First-principles data

| Compound | Space group | Method | Formation energy from the elements [eV per atom] |
|---|---|---|---|
| IrHfPtO₆ | P2₁/c, No. 14 | r2SCAN+rVV10 | -1.80 |
| PaSb | R-3m, No. 166 | r2SCAN+rVV10 | -0.58 |
| Zn6FeGaO9 | P63/mmc | r2SCAN+U | -1.74 |
| LaZnO2 | P4mm | r2SCAN | -2.62 |
| Ba₂Fe₃O₈ | C2, No. 5 | r2SCAN+U | -1.97 |
| Al₅CaP₃ | P2₁/m, No. 11 | r2SCAN | -0.61 |
| Cu₅Ti | F-43m, No. 216 | r2SCAN | -0.01 |
| Ti₄Sr₃Si₁₆N₂₈ | P-43m, No. 215 | r2SCAN | -1.31 |